{"compound": "gas-phase reaction Hf(CH3)2Cp2 + Si(O)(OSiH3)2 → Hf(OSi(OSiH3)2(cyclo[CHCHCHCHCH]))(CH3)2Cp", "system": "second reactant: a molecular model of a silanone, which is an Si=O; surface modeled: silica", "method": "ωB97X-D3(BJ)", "partial charge on the product's hafnium atom (Hirshfeld scheme) [e]": 0.68, "product Hirshfeld net charge on the reaction-site Si [e]": 0.55}
{"compound": "the gas-phase insertion HfI4 + SiCl2 → Hf(SiCl2I)I3", "method": "ωB97X-D3(BJ)", "remark": "the bond is only partly broken in the product", "partial charge on the product's hafnium atom (Hirshfeld scheme) [e]": 0.32, "partial charge on the product's silicon atom (Hirshfeld scheme) [e]": 0.16}
{"compound": "gas-phase reaction Hf(CH3O)3Cp + cyclo[NHSiH2NHSiH2] → Hf(NHSiH2NHSiH2(cyclo[CHCHCHCHCH]))(CH3O)3", "system": "second reactant: a molecular model of a silazane ring of two Si; surface modeled: silicon nitride", "method": "ωB97X-D3(BJ)", "remark": "the new group bends back onto the metal, which a surface may not allow", "partial charge on the product's hafnium atom (Hirshfeld scheme) [e]": 0.79, "product Hirshfeld net charge on the reaction-site Si [e]": 0.38}
{"compound": "gas-phase reaction HfCl4 + cyclo[OSiH2OSiH2OSiH2] → Hf(OSiH2OSiH2OSiH2Cl)Cl3", "system": "second reactant: a molecular model of a siloxane ring of three Si; surface modeled: silica", "method": "ωB97X-D3(BJ)", "remark": "the new group bends back onto the metal, which a surface may not allow", "partial charge on the product's hafnium atom (Hirshfeld scheme) [e]": 0.69, "product Hirshfeld net charge on the reaction-site Si [e]": 0.40}
{"compound": "gas-phase reaction Hf(CH3)2Cp2 + cyclo[CH2SiH2CH2SiH2] → Hf(CH2SiH2CH2SiH2(cyclo[CHCHCHCHCH]))(CH3)2Cp", "system": "second reactant: a molecular model of a carbosilane ring of two Si; surface modeled: a low-k organosilicate", "method": "ωB97X-D3(BJ)", "partial charge on the product's hafnium atom (Hirshfeld scheme) [e]": 0.62, "product Hirshfeld net charge on the reaction-site Si [e]": 0.34}
{"compound": "gas-phase reaction Hf(CH3O)3Cp + cyclo[OSiH2OSiH2OSiH2] → Hf(OSiH2OSiH2OSiH2OCH3)(CH3O)2Cp", "system": "second reactant: a molecular model of a siloxane ring of three Si; surface modeled: silica", "method": "ωB97X-D3(BJ)", "remark": "the new group bends back onto the metal, which a surface may not allow; a species has a lower, rearranged form; the bond is only partly broken in the product", "partial charge on the product's hafnium atom (Hirshfeld scheme) [e]": 0.70, "product Hirshfeld net charge on the reaction-site Si [e]": 0.47}